When the band of the N-H stretch of weakly hydrogen-bonded NH bonded to three Ga (one mode per cell) at the reacting site before the step N-H* + SiMe3(NMe2) → N-SiMe3* + HNMe2 on GaN(10-10), with one NH2 on each top Ga and one H on each top N (1.0 nm² cell) is calculated with GGA-PBEsol (remark: not checked against measurements), the infrared intensity per cell for polarization perpendicular to the surface is 13 km/mol.
We ran r²SCAN on Mo substituting for Al at the (211) twin boundary in θ-CuAl2 (substituting on the most open Al site, one solute atom per 0.74 nm²) (remark: not checked against measurements) and found that its energy of the segregated solute minus that of the solute on a substitutional site in bulk CuAl2 is -0.16 eV.
We ran LAK on r2SCAN geometries on an O atom (bonded to 2 In and 2 Zn at 2.00 to 2.20 Å) in a-In-Zn-O (cation ratio In:Zn = 1:2) (sample 7, generated by quenching, no defect introduced) (remark: such values missed their lab check; a learned potential made the glass) and found that its NQCC C_Q for ¹⁷O is -2.52 MHz.
We ran r2SCAN + T-matrix and Boltzmann transport on phosphorus at the oxygen position in alpha-Ga2O3 (space group R-3c, no. 167) (1×10²⁰ cm⁻³ defects in the +5 charge state, P displaced on relaxation into an interstitial–vacancy-like pair, without phonon–carrier scattering) (remark: this method missed its lab check on dopants that give free carriers; the defect's scattering is probably a little low) and found that its average phonon-defect relaxation rate 1/τ at 1.5 THz, force-constant change only is 22 ns⁻¹, its average phonon-defect relaxation rate 1/τ at 2 THz, force-constant change only is 85 ns⁻¹, its average phonon-defect relaxation rate 1/τ at 3 THz, force-constant change only is 400 ns⁻¹, its average phonon-defect relaxation rate 1/τ at 4 THz, force-constant change only is 260 ns⁻¹, its average phonon-defect relaxation rate 1/τ at 6 THz, force-constant change only is 250 ns⁻¹ and its average phonon-defect relaxation rate 1/τ at 8 THz, force-constant change only is 280 ns⁻¹.
We ran r2SCAN+rVV10 on the band of the symmetric Mo-F stretch of F bonded to Mo (mixed with the motion of the slab's own bonds; one mode per cell) at the reacting site after the step N-H* + MoF6 → N-MoF5* + HF on β-Si3N4(0001) with 6.0 NH2/nm² and 6.0 NH/nm² (A_cell = 1.5 nm²) (remark: not checked against measurements; other bonds also changed, which the equation doesn't show; the product may have lower forms; less sure, as it couples to atoms that were held) and found that its infrared intensity per cell for polarization perpendicular to the surface is 35 km/mol.
When the reaction Y(Me2amd)3* → Y vacancy + Y(Me2amd)3(g) (Me2amd = N,N'-dimethylacetamidinate) at a top Y atom (originally bonded to 8 F) on YF3(010) (1.66 nm² cell) is calculated with rev-vdW-DF2//r2SCAN+rVV10 (remark: not checked against measurements; a state may be metastable), the energy change on desorption of the etch product is 2.86 eV.
When a near-interface V_O–F complex for SiO2 on Si0.5Ge0.5(001) pseudomorphically strained to Si (0.3 Å deep in Si0.5Ge0.5, measured from interface 1) is calculated with HISS (remark: one site in one model; not checked against measurements), the passivation energy ΔE_pass w.r.t. molecular F2 at E_F − E_VBM = E_g/2 in Si0.5Ge0.5 (< 0 if exothermic) is -3.91 eV and the energy of passivation by HF with release of 1/2 H2 (exothermic if negative), Fermi level at mid-gap of Si0.5Ge0.5 is -0.87 eV.
When an interstitial manganese atom in cubic ordered AlSb0.125As0.875 (space group F-43m, no. 216) (chemically ordered alloy) is calculated with r2SCAN with HSE06 band edges (remark: a lower state may be missing), the ZPL (h⁺ capture at q = +1) is 1.12 eV, the lattice relaxation energy for hole capture by the +1 charge state is 0.17 eV, the average vibrational quantum for hole capture by a center of charge +1 is 34 meV, the lower limit on the Huang–Rhys factor for hole capture by a center of charge +1 is 5.0, the classical barrier ΔE_b for non-radiative hole capture in the +1 charge state is 1.33 eV and the luminescence band width at 300 K for capture of a hole by the defect with charge +1 is 0.24 eV.
We ran r2SCAN+rVV10 on the reaction Si-O + H2S → Si-SH + H-O of one molecule with one Si-O bond in amorphous SiOCN with 11% H (modelled as Si40O40N18C10H14) (at one 1.66 Å bond picked as typical, with the attacked Si bonded to 2 O, 1 N and 1 C, and the leaving O to 2 Si at an angle of 120° to the bond) (remark: the glass is a bond-switching model; rough, as the saddle's unstable mode wasn't resolved; the attacked bond doesn't fully break) and found that its ΔZPE‡ relative to the separated gas molecule and glass host is 0.09 eV.
When the gas-phase formation of TaH4I and BH2I from TaH3I2 and BH3 via ligand exchange is calculated with collision-limit rate theory on ωB97M-V//ωB97X-D3(BJ) (remark: not checked against measurements; no saddle was found, and the real rate may be far lower; the pair may be trapped as a complex), the log10 per-collision reaction probability (upper bound, 100 °C, high-pressure limit) is -15.3, the log10 per-collision reaction probability (upper bound, 200 °C, high-pressure limit) is -11.9, the log10 per-collision reaction probability (upper bound, 300 °C, high-pressure limit) is -9.7 and the log10 per-collision reaction probability (upper bound, 400 °C, high-pressure limit) is -8.2.
When Ir vacancy in IrSi (space group Pnma) is calculated with RPBE + transition-state theory with r2SCAN vibrations (remark: the same calculation in r2SCAN missed its lab check on diffusion in compounds; the perfect crystal would probably distort at 0 K; a lower path may exist; the crystal distorts easily, so it may depend on the cell), the log10 D_d ∥ a (defect diffusivity in cm²/s, T = 300 °C) is -24.9.
When Al-site Sn at the [1-10] symmetric tilt Σ3 (111) grain boundary in CsCl-type RhAl (on the Al site under the strongest compression, 1 solute/0.61 nm²) is calculated with r²SCAN (remark: not checked against measurements), the energy of the segregated solute minus that of the solute on a substitutional site in bulk RhAl is -0.31 eV.
We ran transition-state theory on RPBE//r2SCAN+rVV10 on the reaction SiH2CH3* + H* → SiH2* + CH4(g) (elimination from an adsorbed fragment; the group's CH3 leaves with the other site's H) at two bonded surface atoms (Ge-SiH2CH3 and Ge-H) on otherwise H-terminated Ge(110) (lateral cell area of 1.36 nm²) (remark: not checked against measurements) and found that its log₁₀ of the first-order rate constant for crossing the barrier from the start of the path, in s⁻¹, at 300 °C is -7.5, its log₁₀ of the first-order rate constant for crossing the barrier from the start of the path, in s⁻¹, at 400 °C is -4.4 and its log₁₀ of the first-order rate constant for crossing the barrier from the start of the path, in s⁻¹, at 500 °C is -2.2.
When a nitrogen dangling bond with three Ga neighbours plus an added H atom, near the interface of Si3N4 grown on the polar faces of GaN (1.0 Å into the GaN from its (000-1) nitrogen-face interface with Si3N4 (interface 2)) is calculated with HSE (remark: one site in one model; the defect moves or rebonds away from this site; a lower structure may be missing; not checked against measurements), the passivation energy ΔE_pass w.r.t. molecular H2 at E_F − E_VBM = E_g/2 in GaN (< 0 if exothermic) is -1.24 eV.
We ran r2SCAN+rVV10 on polar Pca2₁ Hf0.5Zr0.5O2 containing Pr on 18.8% of cation sites together with compensating O-site vacancies on 4.69% of O sites (fully relaxed Hf13Zr13Pr6O61 supercell, one special quasi-random structure) (remark: the polar phase is strongly distorted) and found that its crystal density is 7.867 g/cm³ and its effective polar-mode frequency is 265 cm^-1.
When WCl5 adsorbed on fluorinated anatase TiO2(101), with 5.2 terminal F and 5.2 bridging F per nm² (coverage 0.86 per nm², intact) is calculated with r2SCAN+rVV10 (remark: the gap nearly closes, so it's sensitive to the cell and method), the shortest W_ads–F_surf bond distance is 2.10 Å and the largest-magnitude change in W-Cl bond length on adsorption (signed) is 0.045 Å.